Simulation summary

## MgAg2SiSe2S2 in Pc
HSE results
remark: doubtful: it includes the strain energy of another functional's geometry
mixing energy relative to MgAg2SiSe4 and MgAg2SiS4 in the Pmn21 structure: 5.626 meV/atom